DFT results

With r²SCAN, we obtain for perovskite ScVO3 a V/N of 10.2 Å³/atom.
With r²SCAN, we obtain for orthorhombic Ba4SbCl5 (space group Pmn2_1) a V/N of 33.9 Å³/atom.
Calculations on kesterite Cu2ZnSnSe4 (space group I-4) with HSE yield a calculated energy gap of 0.81 eV. Measurements on it find a band gap of 1.0 eV (kesterite, approximate value).
With r²SCAN, we obtain for orthorhombic Mg6GaSn2 (space group Immm) a total magnetic moment per atom of 0.00 μB/atom.
With r²SCAN, we obtain for Ti3VN (space group P2/m) a total magnetic moment per atom of 0.31 μB/atom.
With r2SCAN+rVV10, we obtain for YBiMgSe4 (space group P2/m) a V/N of 26.1 Å³/atom.
Calculations on the cubic Sn6SiO8 (110) surface (space group F-43m) with the study of adsorption in HSE06 (starting from r2SCAN's structures) yield a ΔE_ads(CO) at the HSE06 level of -0.03 eV.
Calculations on the trigonal CsCu3O2 (0001) surface (space group P-3m1) with r2SCAN+rVV10 yield an IP of 2.14 eV.
With r²SCAN, we obtain for a dilute Ta solute in monoclinic V2Mo2C3 (space group C2/m) a Ta solution enthalpy of -1.01 eV, a tantalum solution energy E_sol at saturation of 0.14 eV and a V(cell with one Ta solute) − V(pristine cell) of 1.3 Å³.
With r²SCAN, we obtain for cubic Cu3SbSe4 (space group P-43m) a K0 of 66 GPa.
Calculations on Fe14AlSi (space group P4/mmm) with r²SCAN yield a maximum local magnetic moment of 2.81 μB, a magnetization of 2.20 T, a modulus of the electron spin polarization P(EF) of 36 % and a min(E_non-FM) − EFM of 100 meV per magnetic atom.
Calculations on BaGa2As2 (space group P21/c) with HSE yield a calculated Eg^dir of 1.86 eV and a calculated band-gap energy (incl. SOC) of 1.73 eV.
Calculations on rhombohedral FeTiSn(PO4)3 (space group R3c) with r2SCAN+U yield a crystal density of 3.53 g cm⁻³.
With r²SCAN, we obtain for the tetragonal Li4Ag4In (101) surface (space group I4/mmm) a work function φ of 3.15 eV.
With r²SCAN, we obtain for the trigonal CdSb2O6 (0001) surface (space group P-31m) an IP of 7.30 eV.
Calculations on orthorhombic Li3BS3 (space group Pnma) with HSE yield a calculated Eg^dir of 4.18 eV, a crystal density of 1.68 g cm⁻³ and an energy relative to competing phases of 3 meV/atom.